{"compound": "GdCuInO₄", "space_group": "I4mm", "method": "DFT (PBEsol)", "lattice constant a [Å]": 3.831, "c lattice constant [Å]": 11.47, "density [g/cm3]": 7.885, "mean NN distance [Å]": 2.083, "smallest first-neighbour distance of oxygen [Å]": 1.917, "maximum first-shell bond length around oxygen [Å]": 2.273}
{"compound": "GaNbO4", "space_group": "P21/c", "system": "on the lattice of AlNbO4", "method": "DFT (PBEsol)", "computed direct band gap [eV]": 2.264}
{"compound": "SrAg2ZrSe4", "space_group": "Cmm2", "method": "DFT (PBE)", "computed energy gap [eV]": 0.99}
{"compound": "alpha-Sr2VO4", "space_group": "I4/mmm", "system": "+1.5% biaxial strain in the (110) plane, other dimensions held", "method": "SCAN", "DOS within ~0.2 eV of E_F [states/eV per atom]": 0.294, "spin polarisation in the vicinity of the Fermi level [%]": 98.93, "largest single-site spin moment (m_max) [Bohr magnetons]": 1.000}
{"compound": "CrGeO₃", "space_group": "R3̄", "method": "DFT-LDA", "total magnetic moment per atom [Bohr magnetons per atom]": 0.00}
{"compound": "calcium chloride (CaCl₂)", "space_group": "Pnnm", "system": "on the lattice of CaBr2", "method": "DFT (PBE)", "computed direct band gap [eV]": 5.194, "lab value": "unstrained CaCl2 (Pnnm): band gap 10.5 eV (single crystal, XPS and quantum yield)"}
{"compound": "YSc2AlN4", "space_group": "P2/m", "method": "DFT (PBEsol)", "Θ_D (elastic) [K]": 786.6}
{"compound": "Ta₂HfNbCo₆Ga₂", "space_group": "P3m1", "method": "MACE-MPA-0 (machine-learned potential)", "mean atomic volume [A^3/atom]": 13.5}